With HSE06, we obtain for SrSnCuSe3 [P21/m, monoclinic] (remark: doubtful: it includes the strain energy of another functional's geometry) a formation enthalpy of -0.92 eV atom⁻¹.
With PBEsol, we obtain for In6PSb5 [Pmm2, orthorhombic] a formation enthalpy of -0.08 eV atom⁻¹.